gas-phase dissociation PMe2(NCO)⁺ → PMe(NCO) + CH3⁺ by ωB97M-V//ωB97X-D3(BJ) (remark: not checked against measurements) -> dissociation energy at 0 K 4.59 eV
second transition state in the aqueous cleavage of the Si-N bond of Si(NH2)3-N(SiH3)2 (a cluster model of silicon nitride) by acetic acid, 3 further explicit waters, etchant at 1 mol/L, associative path; at this point: 3 H transfers by B3LYP-D4/C-PCM -> Si–N_LG distance (LG: leaving group) 1.770 Å, imaginary frequency magnitude 696 1/cm
isolated Sn atom adsorbed on the bare Ta termination of θ-TaN(0001), prior to any reaction with the substrate by DFT (PBEsol) (remark: the same calculation in r2SCAN+rVV10 missed its lab check; the program warned about an electronic state) -> binding energy relative to the free atom (positive = bound) 4.77 eV
aqueous cleavage of the Si-N bond of SiF-NH at a corner of the cage Si4(NH)6, whose other corners bear H (a cluster model of silicon nitride) by water, model with 3 extra explicit waters, reacting associatively in pure water by PBE0-D3(BJ)/SMD//B3LYP-D4 (remark: this method missed its lab check) -> ΔG of the reactant complex vs. separated reactants (25 °C) 5.4 kJ mol⁻¹, G$_{rel}$ of the 1st TS (Si–O formation with 3-fold H transfer, 25 °C, separated reactants as reference) 68.4 kJ mol⁻¹, Gibbs energy change from the separated reactants to the first intermediate (adduct) at 25 °C -32.7 kJ mol⁻¹, ΔG(IM2) relative to isolated reactants (adduct, T = 25 °C) -31.8 kJ mol⁻¹, relative free energy of TS2 at 25 °C (Si-N cleavage, separated reactants taken as zero) -25.5 kJ mol⁻¹, Gibbs free energy of the product complex relative to the separated reactants at 25 °C -102.6 kJ mol⁻¹
wurtzite AlN doped with 8.33% Y on the cation sites, with the dopants aligned in continuous columns along the c axis, relaxed lattice, Al$_{44}$Y$_4$N$_{48}$ simulation cell, single ferroelectric domain by r2SCAN+rVV10 -> clamped-ion piezoelectric coefficient e33 -0.46 C/m², internal-strain contribution to the piezoelectric constant e33 1.99 C/m², C33 (clamped-ion) 449 GPa
a shorted capacitor of wurtzite Al0.67Sc0.33N (0001) between Al(111) electrodes, 8 cation planes thick, ordered alloy with zigzag chains of the rarer cation, fcc Al strained to fit the film, abrupt single-domain model, with 1 N removed and 1 O added for each outermost cation at its top interface by RPBE on r2SCAN+rVV10 geometries (remark: not checked against measurements; an electrode reconstructed; carriers spilled into the film in r2SCAN+rVV10, so barriers and fields reflect a pinned band edge, not the interface) -> average electron barrier of the two contacts, poled up minus poled down -0.69 eV
Co at the Σ11 (113)[1-10] symmetric tilt grain boundary in fcc Ir, one solute atom per 0.86 nm² by DFT (PBEsol) (remark: only its sign in r2SCAN was checked against measurements) -> Rice-Wang change in work of separation per solute atom, solute at its most stable site on either fracture surface (negative if embrittling) -0.03 eV
O-site N dopant in low-density a-InGaZnO$_4$ (5.53 g/cc), nearest neighbors of the original O atom: Zn (2.07 Å), In (2.09 Å), In (2.15 Å), Zn (2.17 Å) by HISS (remark: a learned potential made the glass; not checked against measurements, and a related check on crystals missed; one site in one model) -> energy of the oxygen vacancy filling reaction with half a molecule of N$_2$ (defect charge 0 unfilled and -1 filled, Fermi level at the conduction band minimum, negative if favoured) 0.23 eV, energy of the oxygen vacancy filling reaction with half a molecule of N$_2$ (defect charge +2 unfilled and -1 filled, Fermi level at the conduction band minimum, negative if favoured) -0.79 eV
Co4 cluster on Ta(110), lowest-energy structure found, unreacted with the surface by r2SCAN+rVV10 (remark: this method missed its lab check) -> E$_b$/n relative to isolated adatoms (positive = attractive) 0.04 eV, energy cost of splitting off one atom as an isolated adatom 0.10 eV, E$_{bind}$ per atom, free-atom reference (positive = stable) 4.69 eV, energy to split into supported clusters of 2 and 2 atoms 0.17 eV
LiPt [P$\bar{6}$m2], (10$\bar{1}$1) surface orientation, [$\bar{1}$2$\bar{1}$0] transport direction, no grain boundaries, purely diffuse surface scattering by r2SCAN + a Boltzmann size-effect model (remark: not checked against measurements; its bulk resistivity comes from a calculation that missed its lab check) -> square-wire resistivity at 295 K and 5 nm linewidth 9.46 uOhm cm, square-wire resistivity at 295 K and 10 nm linewidth 6.85 uOhm cm, square-wire resistivity at 295 K and 20 nm linewidth 5.33 uOhm cm
Hf$_{0.5}$Zr$_{0.5}$O$_2$:Ba (Pca2₁, 3.12% cation-site substitution, 1.56% of O sites vacant for charge balance), (111) thin film under +1% biaxial strain, one quasirandom Zr$_{16}$Hf$_{15}$BaO$_{63}$ supercell by r2SCAN+rVV10 (remark: not checked against measurements) -> mean static dielectric constant at fixed strain 24.2, clamped out-of-plane dielectric constant of the film (static) 23.4, ε$_∞$ (mean) 4.87, κ along the long axis a (static, fixed strain) 21.2, static relative permittivity ε$_r$ along the b axis at constant strain 25.6, κ along the polar axis c (static, fixed strain) 26.0
amorphous SiO$_2$ surface with an OH density of 4.1 nm⁻², etch step (*O)2SiF2 + HCl(g) → (*O)SiClF2 + *OH (HCl breaking the Si-O back bond), initial Si site coordination: 2 F at 1.58/1.58 Å + 2 O at 1.59/1.61 Å, A$_{cell}$ = 1.45 nm² by r2SCAN+rVV10 (remark: one patch of a glass that a learned potential made; one site of one small amorphous model; the reference surface relaxed to a lower form; the surface is metastable, as it has a lower form) -> Bader atomic charge of the reacting oxygen atom in the transition-state structure -1.58 e, Bader atomic charge of the reacting silicon atom in the transition-state structure 3.34 e, Bader atomic charge of the reacting chlorine atom in the transition-state structure -0.68 e, Bader atomic charge of the reacting hydrogen atom in the transition-state structure 0.64 e